Task: estimate the G0W0 from r²SCAN result for Cs$_2$MgBeAs$_2$ (cesium magnesium beryllium arsenide) (space group Ibam).
Answer: computed band gap by G0W0 1.97 eV

Q: What does r²SCAN+rVV10 give for Si$_4$O$_7$Te (space group Cm)?
A: The density is 2.81 g/cm³, the energy above competing phases is 60 meV/atom and the cohesive energy is 6.10 eV/atom.

Task: estimate the r²SCAN+rVV10 result for the (33$\bar{1}$) surface of Al$_3$SbP$_2$ (space group Cc).
Answer: surface energy 1.0 J/m2

Q: What does r²SCAN+rVV10 give for Cu2HgSnTe2Se2 (space group C2)?
A: The bulk modulus is 57 GPa.